Simulation summary

With DFT-r2SCAN, we obtain for a NiCuAl₃(11-20) slab (P-3m1, #164) (8.1 Å slab) a WF of 4.80 eV.
With DFT (LDA), we obtain for a marcasite iron ditelluride(010) slab (12.5 Å slab) (remark: doubtful: it includes the strain energy of another functional's geometry) an E_surf of 1.17 J/m2.
With AM05, we obtain for the neutral Al(P) defect in wurtzite aluminum phosphide (P6₃mc, #186) (36-atom supercell) (remark: doubtful) a net μ_spin per cell of 0.498 Bohr magnetons and a highest spin moment of any atom of 0.160 Bohr magnetons.
Calculations on a freestanding sheet of ordered W₀.₂₅Mo₀.₇₅S₂ (Cm, #8) (1 ML) with DFT-PBE yield a valence band maximum below the vacuum level of 5.90 eV.
With DFT-PBEsol, we obtain for LuSi2TaO8 (I-4m2) a unit cell dimension a of 6.590 Å, a c of 5.927 Å, a density of 6.969 g/cc, a mean nearest-neighbor separation of 1.714 Å and an average distance from Ta to its 8 nearest neighbors of 2.119 Å.
With DFT (LDA), we obtain for the Br(S) defect in Hg₃S₂Te (C2, #5) (1 of 8 replaced) a calculated largest spacing between adjacent energy levels near the Fermi level of 0.295 eV and a calculated energy gap between occupied and unoccupied states of 0.000 eV.
With HSE06@PBE, we obtain for a (11-20)-oriented film of ordered Cd₀.₅Zn₀.₅S (slab thickness of about 8 Å, indexed in the ordered cell, S atoms nearest the surface replaced with Se) a calculated bandgap of 3.13 eV.
Experiment gives LaLuO3 (perovskite, Pnma) a static permittivity of 22 (single crystal). Calculations on lanthanum lutetium oxide (LaLuO₃) (P3m1, #156) with DFT-PBE yield a low-frequency dielectric constant of 23.6.
In the lab, AgReO4 (I41/a) shows a = 5.378, c = 11.805 Å (scheelite) and a density of 7.05 g/cm³ (298 K). With DFT-PBEsol, we obtain for silver perrhenate (AgReO₄) (I4₁/a, #88) a unit cell dimension a of 5.340 Å, a c of 11.32 Å, a density of 7.367 g/cc, a mean nearest-neighbor separation of 1.874 Å and an average distance from Ag to its 8 nearest neighbors of 2.516 Å.
With DFT (LDA), we obtain for a sheet of GaSbSe2Te (R3m) (1 layer) (remark: doubtful) a CBM depth below vacuum of 5.45 eV.
With rev-vdW-DF2, we obtain for thorium digermanide (ThGe₂) (Cmmm, #65) a D(E) averaged from about 0.4 eV below to about 0.4 eV above EF of 0.424 states/eV per atom.
With PBE+D3, we obtain for Sn3SiO8 (P2) (remark: doubtful: it includes the strain energy of another functional's geometry) a ΔHf of -1.68 eV atom⁻¹.